Task: estimate the hybrid DFT (HSE06) result for a silver-on-tin substitution in rutile SnO2 (charge 0, spin 1/2, about C2h symmetry, nucleus: Sn with 6 O at 2.05 to 2.09 Å, 3.71 Å from the atom with the most spin, mean of 2 alike) (remark: the isotropic part lacks core polarization).
Answer: smallest-magnitude ¹¹⁹Sn A-tensor principal component 12.0 MHz, A(¹¹⁹Sn) principal value (middle in magnitude) 14.9 MHz and principal ¹¹⁹Sn hyperfine coupling constant of largest magnitude 15.5 MHz